a shorted capacitor of polar (Pca21) Hf0.5Zr0.5O2 (001) between Ti-ended TiN(111) electrodes, 8 cation planes thick, ordered alloy, rock-salt TiN strained to fit the film, abrupt single-domain model, polarization counted from cubic fluorite, with 1/2 O added for each outermost cation at its top interface, polarized away from the top interface, at the interface that the polarization points away from
functional: r2SCAN+rVV10
remark: not checked against measurements; the film became distorted at an interface
areal density of O(film)–Ti(electrode) contacts: 34.1 per nm²
closest O(film)···Ti(electrode) contact: 2.08 Å
mean contact distance d(O_film–Ti_electrode): 2.18 Å
areal density of Hf(film)–Ti(electrode) contacts: 12.6 per nm²
closest Hf(film)···Ti(electrode) contact: 3.02 Å
mean contact distance d(Hf_film–Ti_electrode): 3.46 Å